Simulation summary

transition-state theory on rev-vdW-DF2//r2SCAN+rVV10 (no better than guessing on published processes) gives the initial uptake of RuO4 with no inhibitor on bare Ru(0001) versus β-Si3N4(0001) with 6.0 Cl and 6.0 NH per nm² (p_precursor = 10 Pa) (remark: this method missed its lab check on sticking probabilities; first steps on ideal surfaces, not a film's selectivity; the limits are for a further step that takes 1 s or no time; this approach missed its lab check on selectivity; uptake on Ru(0001) may be too high; uptake on chlorinated Si3N4 may be too low) a lower limit of log10 of the uptake rate on Ru(0001) over that on chlorinated Si3N4 (350 °C) of 16.4 and a upper limit of log10 of the uptake rate on Ru(0001) over that on chlorinated Si3N4 (350 °C) of 18.6.